Computed values

formula & space group & system & functional & remark & E$_{vac}$ − E$_{F}$ [eV] \\
\hline
Cl1 N1 Zr1 & - & neutral N monovacancy in a sheet, periodic cell with 24 atoms & AM05 & doubtful & 4.56 \\
Au1 Bi1 Cu1 & P4/nmm & (100) facet, film thickness 10.5 Å & GGA-PBE & - & 4.45 \\
Nb1 S2 Se2 W1 & Cm & sheet, N = 2 layers & r2SCAN+rVV10 & - & 5.87 \\
Ni1 Pt1 Si2 & Pmn2$_{1}$ & (100) facet, film thickness 14.0 Å & revPBE & - & 4.63 \\
Au1 Se1 & C2/m & (010) facet, film thickness 3.7 Å & GGA-PBEsol & - & 4.41 \\
Bi1 C2 V1 & P3m1 & sheet, N = 2 layers & PBE+D3(BJ) & doubtful & 4.29 \\
Mo2 W1 & Cmmm & (010) facet, film thickness 13.2 Å & GGA-PBEsol & - & 4.99 \\
TaIrTe4 & Pmn21 & sheet, 1 layer & PBE+D3(BJ) & - & 4.35 \\
WTiO4 & Cmmm & (010) surface, 10.3 Å film & r²SCAN & - & 4.55 \\
Cu3 In1 O2 & R-3m & (0001) facet, film thickness 9.7 Å & GGA-PBEsol & - & 4.71 \\
B20 MnSi & P2$_{1}$3 & (001) facet, film thickness 9.0 Å & GGA-PBEsol & - & 4.32 \\
Cr1 Ta3 Te8 & - & sheet & DFT-LDA & not the ground state & 4.92 \\